4H-silicon carbide, lithium atom occupying a silicon lattice site, Wyckoff 2a site, 4-fold coordinated by C, mean neighbour distance 1.88 Å
functional: DD-RSH-CAM
remark: a charge may not be stable
zero phonon line (hole capture at charge -2): 1.67 eV
relaxation energy (hole capture at charge -2): 0.37 eV
mean phonon energy (hole capture at charge -2): 77 meV
lower bound on the Huang Rhys factor (hole capture at charge -2): 4.8
classical barrier to nonradiative capture (hole capture at charge -2): 1.15 eV
emission peak if radiative (hole capture at charge -2): 1.30 eV